{"compound": "MnMoO4 (manganese molybdate)", "space_group": "I-4, no. 82", "method": "r2SCAN+U+rVV10 shifted to the HSE06 gap", "absorption threshold for vertical transitions at α = 10 μm⁻¹ [eV]": 4.63, "α at 589 nm (direct transitions only) [per μm]": 0.00, "ideal solar cell efficiency for a 0.5 μm thick absorber with direct absorption only [%]": 0.0}
{"compound": "MgMnV4O12", "space_group": "C2", "method": "r2SCAN+U", "stiffness matrix element C11 [GPa]": 74.1, "stiffness matrix element C12 [GPa]": 28.4, "stiffness matrix element C13 [GPa]": 49.3, "stiffness matrix element C22 [GPa]": 48.6, "stiffness matrix element C23 [GPa]": 34.1, "stiffness matrix element C33 [GPa]": 101}
{"compound": "CoNa3O3", "space_group": "P-1, no. 2", "method": "HSE06", "computed energy band gap [eV]": 3.5}
{"compound": "Cs2InRbSb2", "space_group": "Ibam, no. 72", "method": "r2SCAN+rVV10", "average Bader volume per Cs atom [Å^3]": 44.7, "average Bader volume per Rb atom [Å^3]": 29.9, "average Bader volume per In atom [Å^3]": 25.9, "average Bader volume per Sb atom [Å^3]": 56.6}
{"compound": "Ti2PtCu", "space_group": "P4/mmm", "method": "r2SCAN", "logarithmic derivative of the magnetic moment with respect to volume": 0.73, "bulk modulus B [GPa]": 162}
{"compound": "BaZnF4", "space_group": "Pnma", "method": "r2SCAN", "a-axis hole effective mass [mₑ]": 3.2, "hole effective mass along the b axis [mₑ]": 4.9, "hole mass parallel to the c-axis [mₑ]": 35}
{"compound": "Al2BaSn2Sr2", "space_group": "Immm, no. 71", "method": "r2SCAN", "Ba-site V_zz [×10²¹ V/m²]": -4.55, "Ba quadrupolar asymmetry parameter η_Q": 0.69, "unsigned quadrupole coupling constant (QCC) of Ba [MHz]": 26.0, "maximum barium nuclear quadrupole resonance (NQR) frequency [MHz]": 14.0, "Sr-site V_zz [×10²¹ V/m²]": 0.16, "Sr quadrupolar asymmetry parameter η_Q": 0.80}
{"compound": "In2Pd3Ti", "space_group": "Cmmm, no. 65", "method": "r2SCAN", "interband part of Im ε(ω) at a photon energy of 3 eV": 14, "interband part of Im ε(ω) at a photon energy of 5 eV": 9.2}
{"compound": "Ag2AuK2", "space_group": "Immm, no. 71", "method": "r2SCAN", "K-site V_zz [×10²¹ V/m²]": -1.38, "K quadrupolar asymmetry parameter η_Q": 0.50, "unsigned quadrupole coupling constant (QCC) of K [MHz]": 2.01, "maximum potassium nuclear quadrupole resonance (NQR) frequency [MHz]": 1.04, "Ag-site V_zz [×10²¹ V/m²]": 13.5, "Ag quadrupolar asymmetry parameter η_Q": 0.58}
{"compound": "AsNi5Pt6", "space_group": "Immm, no. 71", "method": "r2SCAN", "ω_p [eV]": 3.98, "√⟨v_F²⟩ [×10⁵ m/s]": 3.06, "product of resistivity and mean free path [×10⁻¹⁶ Ω m²]": 12.6, "plasma frequency along the direction where it is lowest [eV]": 3.69, "maximum Drude plasma frequency [eV]": 4.43, "ρ × λ (best axis) [×10⁻¹⁶ Ω m²]": 11.7}
{"compound": "CdCoO8Pu2", "space_group": "Cmmm, no. 65", "method": "r2SCAN+U", "ΔH_f [eV per atom]": -2.3}
{"compound": "C5H4CdN2O5", "space_group": "P21/c, no. 14", "method": "r2SCAN+rVV10", "E above hull [meV per atom]": 119, "cohesive energy per atom [eV per atom]": 5.04, "density [g cm⁻³]": 2.97}